With DD-PBE0 on HSE06 geometries, we obtain for a pair made of a Nb substitutional on Zr and a Si substitutional on Zr in baddeleyite (zirconia) (charge -1, spin 1, about C1 symmetry, nucleus: Nb with 7 O at 2.15 to 2.30 Å, part of the defect and with the most spin) (remark: transition-metal guests' couplings missed their lab check; much of the isotropic part may be the PAW potential's error; the PAW potential put a test molecule's isotropic part far off; the orbital term is left out, and may be large) a ⁹³Nb isotropic hyperfine coupling constant of -253 MHz.
With HSE, we obtain for a pair made of a Lu substitutional on Hf and a Nb substitutional on Hf in monoclinic hafnium oxide in P21/c, no. 14 (charge -1, spin 1/2, about C1 symmetry, nucleus: Nb with 7 O at 2.00 to 2.27 Å, part of the defect and with the most spin) (remark: transition-metal guests' couplings missed their lab check; much of the isotropic part may be the PAW potential's error; the PAW potential put a test molecule's isotropic part far off; the orbital term is left out, and may be large) a ⁹³Nb isotropic hyperfine coupling constant of -253 MHz.